DFT results

MnO3Si (Pmma) / HSE (remark: not the ground state) / magnetic moment: 1.00 μB/atom